CH<sub>3</sub>CHCHN(CH<sub>3</sub>)CH<sub>3</sub>(ads) on the mixed Ni–Si termination of NiSi(010) (unit cell edges b < a < c)
functional: rev-vdW-DF2
change in zero-point energy upon adsorption: 0.06 eV
Bader net charge Q<sub>ads</sub>: -1.11 e
adsorption-induced work function change at a coverage of one adsorbate per 1.16 nm²: -0.97 eV
highest harmonic vibrational frequency of the adsorbate: 3032 cm-1